Relaxed structures from a DFT study of these cases:
- Hf in place of one N atom in the top plane of the N-terminated ε-TaN(10-11) surface
- Hf in place of one N atom 0.8 Å below the N-terminated ε-TaN(10-11) surface
- Hf in place of one N atom 4.8 Å below the N-terminated ε-TaN(10-11) surface

They can include metastable forms, forms that only their symmetry keeps from distorting, and reference structures, such as a clean host or a free molecule. Many lattices were held, and may come from another functional. Learned potentials proposed many of the starting structures, and made any amorphous part.

A slab (1 Hf, 44 N and 45 Ta atoms), relaxed in rev-vdW-DF2 with the first 33 atoms held:
90
Lattice="9.488 0 0 -3.4012 8.8574 0 0 0 25.2" pbc="T T F"
N 0.359 2.33 5.5
N 5.551 5.282 5.5
N 1.255 8.235 5.5
Ta 6.535 0.306 6.053
Ta 2.239 3.258 6.053
Ta -2.057 6.211 6.053
Ta 0.359 0.523 6.462
N 7.238 2.316 6.462
Ta 5.551 3.475 6.462
N 2.942 5.268 6.462
Ta 1.254 6.428 6.462
N -1.355 8.221 6.462
Ta 3.671 0.74 6.87
Ta -0.625 3.692 6.87
Ta 4.566 6.645 6.87
N 3.864 2.828 7.423
N -0.433 5.78 7.423
N 4.759 8.732 7.423
N 5.551 0.68 7.949
N 1.254 3.633 7.949
N 6.446 6.585 7.949
Ta 7.431 1.608 8.502
Ta 3.134 4.561 8.502
Ta -1.162 7.513 8.502
N 2.942 0.666 8.91
Ta 1.254 1.825 8.91
N -1.355 3.619 8.91
Ta 6.446 4.778 8.91
N 3.837 6.571 8.91
Ta 2.15 7.73 8.91
Ta 4.566 2.043 9.318
Ta 0.27 4.995 9.318
Ta 5.462 7.948 9.318
N -0.43 1.183 9.873
N 4.763 4.129 9.878
N 0.467 7.082 9.88
N 6.445 1.982 10.406
N 2.146 4.929 10.407
N -2.142 7.884 10.4
Ta 4.025 5.861 10.945
Ta 8.329 2.921 10.958
Ta -0.261 8.823 10.951
Ta 6.443 0.177 11.357
N 3.84 1.975 11.373
Ta 2.153 3.127 11.371
N -0.458 4.923 11.382
Ta -2.139 6.082 11.362
N 4.727 7.877 11.35
Ta 0.281 0.403 11.754
Ta 5.468 3.354 11.782
Ta 1.164 6.296 11.782
N 0.471 2.491 12.335
N 5.661 5.437 12.322
N 1.361 8.39 12.326
N 2.16 0.34 12.854
N 7.348 3.302 12.863
N 3.04 6.225 12.852
Ta 4.044 1.271 13.425
Ta 4.916 7.161 13.374
Ta -0.26 4.211 13.453
N 9.028 0.322 13.728
Ta 7.367 1.487 13.797
N 4.746 3.283 13.823
Ta 3.042 4.418 13.832
N 0.442 6.211 13.832
Ta -1.238 7.389 13.814
Ta 1.169 1.671 14.248
Ta 2.06 7.598 14.226
Ta 6.362 4.669 14.255
N 6.527 6.745 14.701
N 5.68 0.845 14.763
N 1.351 3.762 14.801
N 3.079 1.599 15.297
N 3.911 7.493 15.271
N -1.252 4.586 15.381
Ta 5.753 8.491 15.757
Ta 4.992 2.65 15.89
Ta 0.686 5.57 15.922
Ta 8.219 2.692 16.228
Ta 3.881 5.661 16.25
Ta -0.316 8.605 16.215
N 5.636 4.677 16.319
N 1.403 7.551 16.313
N 0.483 1.554 16.374
Ta 6.388 0.137 16.557
Ta 2.143 3.003 16.626
Ta -2.271 6.206 16.561
N 6.568 2.069 17.114
N 2.26 4.932 17.153
Hf 1.013 0.312 18.036

A slab (1 Hf, 44 N and 45 Ta atoms), relaxed in rev-vdW-DF2 with the first 33 atoms held:
90
Lattice="9.488 0 0 -3.4012 8.8574 0 0 0 25.2" pbc="T T F"
N 0.359 2.33 5.5
N 5.551 5.282 5.5
N 1.255 8.235 5.5
Ta 6.535 0.306 6.053
Ta 2.239 3.258 6.053
Ta -2.057 6.211 6.053
Ta 0.359 0.523 6.462
N 7.238 2.316 6.462
Ta 5.551 3.475 6.462
N 2.942 5.268 6.462
Ta 1.254 6.428 6.462
N -1.355 8.221 6.462
Ta 3.671 0.74 6.87
Ta -0.625 3.692 6.87
Ta 4.566 6.645 6.87
N 3.864 2.828 7.423
N -0.433 5.78 7.423
N 4.759 8.732 7.423
N 5.551 0.68 7.949
N 1.254 3.633 7.949
N 6.446 6.585 7.949
Ta 7.431 1.608 8.502
Ta 3.134 4.561 8.502
Ta -1.162 7.513 8.502
N 2.942 0.666 8.91
Ta 1.254 1.825 8.91
N -1.355 3.619 8.91
Ta 6.446 4.778 8.91
N 3.837 6.571 8.91
Ta 2.15 7.73 8.91
Ta 4.566 2.043 9.318
Ta 0.27 4.995 9.318
Ta 5.462 7.948 9.318
N -0.429 1.177 9.88
N 4.761 4.133 9.875
N 0.467 7.082 9.878
N 6.449 1.981 10.401
N 2.151 4.935 10.406
N -2.151 7.882 10.409
Ta 8.332 2.918 10.949
Ta -0.272 8.814 10.946
Ta 4.033 5.872 10.958
Ta 6.456 0.177 11.357
N 3.835 1.965 11.353
Ta 2.153 3.131 11.358
N -0.457 4.931 11.367
Ta -2.15 6.078 11.37
N 4.734 7.876 11.381
Ta 0.265 0.394 11.785
Ta 5.467 3.348 11.758
Ta 1.175 6.307 11.779
N 0.469 2.49 12.324
N 5.654 5.436 12.333
N 1.371 8.389 12.316
N 7.356 3.299 12.842
N 2.139 0.319 12.852
N 3.057 6.245 12.867
Ta 4.019 1.243 13.382
Ta -0.253 4.232 13.417
Ta 4.932 7.166 13.459
N 4.74 3.236 13.741
N 9.027 0.321 13.84
Ta 7.351 1.497 13.821
Ta 3.085 4.424 13.795
N 0.445 6.247 13.811
Ta -1.268 7.372 13.83
Ta 1.152 1.708 14.229
Ta 6.361 4.626 14.233
Ta 2.076 7.618 14.244
N 5.645 0.83 14.725
N 1.386 3.809 14.744
N 6.516 6.708 14.82
N 3.008 1.593 15.261
N -1.217 4.605 15.279
N 3.958 7.501 15.399
Ta 4.847 2.601 15.768
Ta 0.7 5.629 15.879
Ta 5.845 8.574 15.928
Ta 8.167 2.786 16.241
Ta 3.998 5.555 16.241
Ta -0.416 8.63 16.238
N 0.428 1.727 16.276
N 1.343 7.625 16.298
Ta 2.094 3.118 16.542
Ta 6.341 0.22 16.555
Ta -2.095 6.048 16.605
N 2.293 5.051 17.076
N 6.401 2.2 17.234
N -2.062 7.973 17.163
Hf 5.856 4.018 18.018

A slab (1 Hf, 44 N and 45 Ta atoms), relaxed in rev-vdW-DF2 with the first 33 atoms held:
90
Lattice="9.488 0 0 -3.4012 8.8574 0 0 0 25.2" pbc="T T F"
N 0.359 2.33 5.5
N 5.551 5.282 5.5
N 1.255 8.235 5.5
Ta 6.535 0.306 6.053
Ta 2.239 3.258 6.053
Ta -2.057 6.211 6.053
Ta 0.359 0.523 6.462
N 7.238 2.316 6.462
Ta 5.551 3.475 6.462
N 2.942 5.268 6.462
Ta 1.254 6.428 6.462
N -1.355 8.221 6.462
Ta 3.671 0.74 6.87
Ta -0.625 3.692 6.87
Ta 4.566 6.645 6.87
N 3.864 2.828 7.423
N -0.433 5.78 7.423
N 4.759 8.732 7.423
N 5.551 0.68 7.949
N 1.254 3.633 7.949
N 6.446 6.585 7.949
Ta 7.431 1.608 8.502
Ta 3.134 4.561 8.502
Ta -1.162 7.513 8.502
N 2.942 0.666 8.91
Ta 1.254 1.825 8.91
N -1.355 3.619 8.91
Ta 6.446 4.778 8.91
N 3.837 6.571 8.91
Ta 2.15 7.73 8.91
Ta 4.566 2.043 9.318
Ta 0.27 4.995 9.318
Ta 5.462 7.948 9.318
N -0.426 1.182 9.874
N 4.759 4.128 9.875
N 0.467 7.083 9.875
N 6.451 1.979 10.404
N 2.146 4.94 10.407
N -2.144 7.881 10.406
Ta 4.023 5.868 10.944
Ta 8.336 2.921 10.953
Ta -0.263 8.816 10.956
Ta 6.452 0.174 11.358
N 3.841 1.968 11.375
Ta 2.166 3.138 11.369
N -0.466 4.936 11.375
Ta -2.161 6.082 11.378
N 4.738 7.879 11.355
Ta 0.289 0.396 11.763
Ta 5.465 3.343 11.773
Ta 1.155 6.312 11.783
N 0.484 2.501 12.323
N 5.625 5.41 12.288
N 1.367 8.399 12.323
N 7.361 3.284 12.836
N 3.037 6.261 12.85
N 2.171 0.301 12.877
Ta 4.04 1.261 13.435
Ta -0.262 4.243 13.434
Ta 4.946 7.159 13.385
N 9.065 0.312 13.755
Ta 7.371 1.482 13.805
N 4.742 3.27 13.821
Ta 3.066 4.451 13.803
N 0.387 6.283 13.822
Ta -1.351 7.377 13.889
Ta 1.199 1.716 14.226
Ta 6.371 4.658 14.183
Ta 2.051 7.644 14.236
N 5.671 0.848 14.781
N 1.391 3.838 14.761
N 3.968 7.557 15.213
N 3.065 1.556 15.347
N -1.234 4.628 15.312
Ta 5.838 8.621 15.812
Ta 4.973 2.632 15.877
Ta 0.733 5.649 15.904
Ta 8.207 2.729 16.191
N 5.66 4.59 16.173
N 0.482 1.733 16.267
N 1.262 7.656 16.272
Ta -0.584 8.556 16.281
Ta 4.038 5.816 16.356
Ta 6.508 0.068 16.615
Ta 2.146 3.145 16.562
Hf 7.195 5.927 16.732
N 6.589 2.016 17.104
N 2.309 5.043 17.113
N -2.332 8.05 17.469
Ta 5.396 7.542 18.235

A slab (1 Hf, 44 N and 45 Ta atoms), relaxed in rev-vdW-DF2 with the first 33 atoms held:
90
Lattice="9.488 0 0 -3.4012 8.8574 0 0 0 25.2" pbc="T T F"
N 0.359 2.33 5.5
N 5.551 5.282 5.5
N 1.255 8.235 5.5
Ta 6.535 0.306 6.053
Ta 2.239 3.258 6.053
Ta -2.057 6.211 6.053
Ta 0.359 0.523 6.462
N 7.238 2.316 6.462
Ta 5.551 3.475 6.462
N 2.942 5.268 6.462
Ta 1.254 6.428 6.462
N -1.355 8.221 6.462
Ta 3.671 0.74 6.87
Ta -0.625 3.692 6.87
Ta 4.566 6.645 6.87
N 3.864 2.828 7.423
N -0.433 5.78 7.423
N 4.759 8.732 7.423
N 5.551 0.68 7.949
N 1.254 3.633 7.949
N 6.446 6.585 7.949
Ta 7.431 1.608 8.502
Ta 3.134 4.561 8.502
Ta -1.162 7.513 8.502
N 2.942 0.666 8.91
Ta 1.254 1.825 8.91
N -1.355 3.619 8.91
Ta 6.446 4.778 8.91
N 3.837 6.571 8.91
Ta 2.15 7.73 8.91
Ta 4.566 2.043 9.318
Ta 0.27 4.995 9.318
Ta 5.462 7.948 9.318
N -0.427 1.181 9.877
N 4.761 4.128 9.875
N 0.467 7.084 9.877
N 6.452 1.983 10.404
N 2.143 4.933 10.409
N -2.141 7.881 10.407
Ta 4.024 5.862 10.94
Ta 8.334 2.92 10.956
Ta -0.258 8.82 10.956
N 4.74 7.871 11.344
Ta 6.463 0.181 11.358
N 3.841 1.977 11.367
Ta 2.149 3.127 11.365
N -0.464 4.931 11.38
Ta -2.155 6.083 11.381
Ta 0.285 0.382 11.768
Ta 5.476 3.353 11.775
Ta 1.152 6.308 11.782
N 0.469 2.479 12.326
N 5.633 5.423 12.288
N 1.374 8.403 12.317
N 3.021 6.239 12.838
N 2.177 0.31 12.865
N 7.366 3.28 12.863
Ta 4.059 1.287 13.417
Ta -0.255 4.218 13.448
Ta 4.901 7.145 13.372
N 9.096 0.242 13.778
Ta 7.418 1.462 13.798
N 4.761 3.306 13.803
Ta 3.051 4.44 13.812
N 0.397 6.268 13.829
Ta -1.317 7.381 13.892
Ta 1.199 1.687 14.215
Ta 6.395 4.71 14.206
Ta 2.046 7.63 14.225
N 5.705 0.877 14.733
N 1.348 3.79 14.807
N 3.097 1.684 15.278
N 3.916 7.522 15.264
N -1.201 4.574 15.374
Ta 5.034 2.713 15.862
Ta 0.707 5.671 15.9
Hf 5.788 8.49 15.876
N 5.708 4.734 16.239
Ta 3.917 5.678 16.194
Ta 8.333 2.652 16.328
N 1.324 7.665 16.265
Ta -0.447 8.719 16.252
Ta 6.354 0.197 16.553
Ta 2.155 3.076 16.591
Ta -2.174 6.114 16.587
N 6.589 2.097 17.098
N 2.25 5.063 17.099
N -2.103 7.986 17.354
N 0.321 2.818 17.695
Ta 0.832 0.987 18.055

A slab (1 Hf, 44 N and 45 Ta atoms), relaxed in rev-vdW-DF2 with the first 33 atoms held:
90
Lattice="9.488 0 0 -3.4012 8.8574 0 0 0 25.2" pbc="T T F"
N 0.359 2.33 5.5
N 5.551 5.282 5.5
N 1.255 8.235 5.5
Ta 6.535 0.306 6.053
Ta 2.239 3.258 6.053
Ta -2.057 6.211 6.053
Ta 0.359 0.523 6.462
N 7.238 2.316 6.462
Ta 5.551 3.475 6.462
N 2.942 5.268 6.462
Ta 1.254 6.428 6.462
N -1.355 8.221 6.462
Ta 3.671 0.74 6.87
Ta -0.625 3.692 6.87
Ta 4.566 6.645 6.87
N 3.864 2.828 7.423
N -0.433 5.78 7.423
N 4.759 8.732 7.423
N 5.551 0.68 7.949
N 1.254 3.633 7.949
N 6.446 6.585 7.949
Ta 7.431 1.608 8.502
Ta 3.134 4.561 8.502
Ta -1.162 7.513 8.502
N 2.942 0.666 8.91
Ta 1.254 1.825 8.91
N -1.355 3.619 8.91
Ta 6.446 4.778 8.91
N 3.837 6.571 8.91
Ta 2.15 7.73 8.91
Ta 4.566 2.043 9.318
Ta 0.27 4.995 9.318
Ta 5.462 7.948 9.318
N -0.426 1.179 9.879
N 4.761 4.129 9.874
N 0.466 7.084 9.875
N 6.451 1.98 10.405
N 2.145 4.934 10.407
N -2.143 7.881 10.409
Ta 4.025 5.865 10.941
Ta 8.335 2.917 10.955
Ta -0.262 8.819 10.956
N 4.736 7.875 11.349
Ta 6.457 0.176 11.356
N 3.841 1.973 11.367
Ta 2.154 3.128 11.362
N -0.462 4.929 11.373
Ta -2.154 6.084 11.384
Ta 0.286 0.385 11.777
Ta 5.474 3.354 11.772
Ta 1.154 6.308 11.779
N 0.474 2.486 12.328
N 5.63 5.426 12.289
N 1.37 8.399 12.318
N 3.027 6.246 12.837
N 2.172 0.312 12.879
N 7.361 3.284 12.851
Ta 4.053 1.272 13.418
Ta -0.26 4.232 13.434
Ta 4.909 7.156 13.381
N 9.084 0.275 13.803
Ta 7.404 1.478 13.811
N 4.759 3.292 13.8
Ta 3.058 4.441 13.802
N 0.404 6.256 13.827
Ta -1.311 7.368 13.9
Ta 1.198 1.7 14.233
Ta 6.391 4.71 14.19
Ta 2.053 7.619 14.225
N 5.693 0.861 14.741
N 1.367 3.808 14.758
N 3.103 1.623 15.294
N -1.22 4.592 15.319
N 3.92 7.523 15.264
Ta 5.007 2.687 15.852
Ta 0.72 5.596 15.905
Hf 5.78 8.492 15.91
N 5.722 4.712 16.223
Ta 3.951 5.682 16.193
Ta -0.39 8.632 16.248
N 0.496 1.699 16.258
Ta 8.187 2.74 16.252
N 1.362 7.603 16.291
Ta 6.342 0.176 16.564
Ta 2.202 3.048 16.605
Ta -2.165 6.138 16.558
N 6.508 2.09 17.105
N 2.309 5.003 17.102
N -2.061 8.006 17.45
Ta 0.951 0.971 18.062

A slab (1 Hf, 44 N and 45 Ta atoms), relaxed in rev-vdW-DF2 with the first 33 atoms held:
90
Lattice="9.488 0 0 -3.4012 8.8574 0 0 0 25.2" pbc="T T F"
N 0.359 2.33 5.5
N 5.551 5.282 5.5
N 1.255 8.235 5.5
Ta 6.535 0.306 6.053
Ta 2.239 3.258 6.053
Ta -2.057 6.211 6.053
Ta 0.359 0.523 6.462
N 7.238 2.316 6.462
Ta 5.551 3.475 6.462
N 2.942 5.268 6.462
Ta 1.254 6.428 6.462
N -1.355 8.221 6.462
Ta 3.671 0.74 6.87
Ta -0.625 3.692 6.87
Ta 4.566 6.645 6.87
N 3.864 2.828 7.423
N -0.433 5.78 7.423
N 4.759 8.732 7.423
N 5.551 0.68 7.949
N 1.254 3.633 7.949
N 6.446 6.585 7.949
Ta 7.431 1.608 8.502
Ta 3.134 4.561 8.502
Ta -1.162 7.513 8.502
N 2.942 0.666 8.91
Ta 1.254 1.825 8.91
N -1.355 3.619 8.91
Ta 6.446 4.778 8.91
N 3.837 6.571 8.91
Ta 2.15 7.73 8.91
Ta 4.566 2.043 9.318
Ta 0.27 4.995 9.318
Ta 5.462 7.948 9.318
N 9.045 1.148 9.897
N 4.731 4.116 9.928
N 0.438 7.117 9.896
N 2.119 5.197 10.33
N 6.459 1.962 10.419
N -2.171 7.869 10.417
Ta 2.584 3.338 10.829
Ta 8.355 2.898 11
Ta 4.029 5.902 10.969
Ta -0.316 8.821 11
Ta 6.405 0.17 11.405
N 3.931 1.881 11.44
N -0.509 4.922 11.395
Ta -2.188 6.065 11.389
N 4.653 7.834 11.402
Ta 5.486 3.293 11.829
Ta 1.099 6.297 11.822
Ta 0.168 0.218 11.872
N 5.621 5.388 12.376
N 1.318 8.356 12.38
Hf 1.368 2.482 12.63
N 2.075 0.333 12.94
N 7.313 3.254 12.904
N 2.984 6.193 12.893
Ta 4.004 1.186 13.532
Ta -0.449 4.275 13.525
Ta 4.849 7.069 13.51
Ta 7.36 1.425 13.887
N 4.678 3.201 13.875
Ta 3.021 4.389 13.877
N 0.389 6.196 13.887
Ta -1.316 7.336 13.894
N 8.945 0.121 13.955
Ta 6.277 4.572 14.311
Ta 2 7.548 14.296
Ta 1.018 1.306 14.724
N 5.641 0.785 14.836
N 1.298 3.607 14.777
N 6.486 6.637 14.872
N 3.84 7.397 15.388
N 3.029 1.477 15.537
N -1.332 4.46 15.469
Ta 0.599 5.522 15.949
Ta 4.893 2.565 15.987
Ta 5.692 8.366 16.115
Ta 3.806 5.572 16.319
Ta 8.107 2.605 16.376
N 5.543 4.537 16.373
N 1.277 7.505 16.364
Ta -0.513 8.441 16.374
Ta 6.295 0.053 16.65
N 0.361 1.652 16.715
Ta 2.005 3.049 16.678
Ta 7.183 5.922 16.671
N 6.428 1.951 17.24
N 2.138 4.935 17.22
N -2.175 7.796 17.298

A slab (1 Hf, 44 N and 45 Ta atoms), relaxed in rev-vdW-DF2 with the first 33 atoms held:
90
Lattice="9.488 0 0 -3.4012 8.8574 0 0 0 25.2" pbc="T T F"
N 0.359 2.33 5.5
N 5.551 5.282 5.5
N 1.255 8.235 5.5
Ta 6.535 0.306 6.053
Ta 2.239 3.258 6.053
Ta -2.057 6.211 6.053
Ta 0.359 0.523 6.462
N 7.238 2.316 6.462
Ta 5.551 3.475 6.462
N 2.942 5.268 6.462
Ta 1.254 6.428 6.462
N -1.355 8.221 6.462
Ta 3.671 0.74 6.87
Ta -0.625 3.692 6.87
Ta 4.566 6.645 6.87
N 3.864 2.828 7.423
N -0.433 5.78 7.423
N 4.759 8.732 7.423
N 5.551 0.68 7.949
N 1.254 3.633 7.949
N 6.446 6.585 7.949
Ta 7.431 1.608 8.502
Ta 3.134 4.561 8.502
Ta -1.162 7.513 8.502
N 2.942 0.666 8.91
Ta 1.254 1.825 8.91
N -1.355 3.619 8.91
Ta 6.446 4.778 8.91
N 3.837 6.571 8.91
Ta 2.15 7.73 8.91
Ta 4.566 2.043 9.318
Ta 0.27 4.995 9.318
Ta 5.462 7.948 9.318
N 4.759 4.108 9.931
N 0.436 7.097 9.873
N -0.392 1.162 9.963
N 2.105 5.257 10.264
N 6.429 1.941 10.401
N -2.162 7.799 10.417
Ta 4.13 5.965 10.929
Ta 8.281 2.924 10.976
Ta -0.294 8.744 10.993
Ta 2.902 3.72 11.164
Ta 6.396 0.169 11.403
N 3.838 1.858 11.419
N -0.446 4.882 11.405
Ta -2.131 6.024 11.402
N 4.622 7.851 11.405
Ta 5.538 3.278 11.85
Ta 1.139 6.293 11.817
Ta 0.177 0.055 11.948
Hf 1.385 2.166 11.932
N 5.682 5.393 12.389
N 1.34 8.339 12.389
N 2.13 0.275 12.941
N 7.382 3.237 12.921
N 3.03 6.153 12.899
Ta 4.024 1.201 13.509
Ta -0.261 4.126 13.481
Ta 4.877 7.036 13.545
Ta 7.392 1.399 13.868
N 4.73 3.19 13.9
Ta 3.022 4.33 13.915
N 0.444 6.137 13.881
Ta -1.239 7.299 13.895
N 9.007 0.134 13.983
Ta 6.357 4.563 14.304
Ta 2.042 7.525 14.297
Ta 1.09 1.49 14.512
N 5.67 0.764 14.824
N 1.326 3.659 14.899
N 6.553 6.633 14.86
N 3.046 1.502 15.433
N -1.253 4.453 15.392
N 3.9 7.387 15.41
Ta 4.94 2.557 15.986
Ta 0.655 5.515 15.97
Ta 5.795 8.409 16.061
Ta 8.162 2.602 16.327
Ta 3.885 5.56 16.34
Ta -0.446 8.489 16.336
N 5.624 4.531 16.369
N 1.315 7.501 16.365
N 0.406 1.585 16.55
Ta 6.35 0.044 16.637
Ta -2.213 5.924 16.648
Ta 2.087 3.006 16.685
N 6.502 1.944 17.208
N 2.207 4.91 17.217
N -2.087 7.811 17.25

A slab (1 Hf, 44 N and 45 Ta atoms), relaxed in rev-vdW-DF2 with the first 33 atoms held:
90
Lattice="9.488 0 0 -3.4012 8.8574 0 0 0 25.2" pbc="T T F"
N 0.359 2.33 5.5
N 5.551 5.282 5.5
N 1.255 8.235 5.5
Ta 6.535 0.306 6.053
Ta 2.239 3.258 6.053
Ta -2.057 6.211 6.053
Ta 0.359 0.523 6.462
N 7.238 2.316 6.462
Ta 5.551 3.475 6.462
N 2.942 5.268 6.462
Ta 1.254 6.428 6.462
N -1.355 8.221 6.462
Ta 3.671 0.74 6.87
Ta -0.625 3.692 6.87
Ta 4.566 6.645 6.87
N 3.864 2.828 7.423
N -0.433 5.78 7.423
N 4.759 8.732 7.423
N 5.551 0.68 7.949
N 1.254 3.633 7.949
N 6.446 6.585 7.949
Ta 7.431 1.608 8.502
Ta 3.134 4.561 8.502
Ta -1.162 7.513 8.502
N 2.942 0.666 8.91
Ta 1.254 1.825 8.91
N -1.355 3.619 8.91
Ta 6.446 4.778 8.91
N 3.837 6.571 8.91
Ta 2.15 7.73 8.91
Ta 4.566 2.043 9.318
Ta 0.27 4.995 9.318
Ta 5.462 7.948 9.318
N 9.039 1.158 9.846
N 4.765 4.142 9.874
N 0.472 7.081 9.879
N 6.448 1.995 10.407
N 2.154 4.912 10.424
N -2.138 7.884 10.386
Ta -0.261 8.837 10.933
Ta 8.356 2.91 10.955
Ta 4.022 5.869 10.962
N 3.815 2.025 11.344
Ta 6.453 0.194 11.365
Ta 2.092 3.122 11.399
N -0.432 4.914 11.378
Ta -2.126 6.089 11.364
N 4.723 7.871 11.363
Ta 0.272 0.381 11.732
Ta 5.473 3.375 11.772
Ta 1.171 6.317 11.787
N 5.663 5.464 12.322
N 1.366 8.417 12.318
N 2.145 0.412 12.746
N 7.379 3.326 12.835
N 3.032 6.261 12.88
Ta 4.063 1.317 13.391
Ta -0.282 4.302 13.449
Ta 4.912 7.195 13.424
N 9.077 0.313 13.784
Ta 7.407 1.517 13.804
N 4.757 3.293 13.818
Ta 3.023 4.43 13.838
N 0.404 6.328 13.816
Ta -1.272 7.481 13.766
Hf 1.164 1.782 14.15
Ta 6.35 4.675 14.222
Ta 2.028 7.671 14.261
N 5.67 0.906 14.787
N 1.291 3.886 14.815
N 6.567 6.763 14.757
N 3.934 7.563 15.28
N -1.244 4.6 15.365
Ta 4.99 2.636 15.891
Ta 0.67 5.68 15.862
Ta 5.907 8.524 15.903
Ta 2.775 0.281 16.192
Ta 8.316 2.678 16.206
Ta 3.908 5.748 16.236
N 0.674 1.604 16.282
N 5.611 4.62 16.294
N 1.246 7.806 16.392
Ta 6.487 0.165 16.584
Ta 2.089 3.176 16.607
Ta -2.259 5.991 16.576
N 6.671 2.054 17.116
N 3.544 1.906 17.182
N 2.248 5.115 17.161
N -1.985 7.954 17.269
Ta -0.136 7.265 17.903
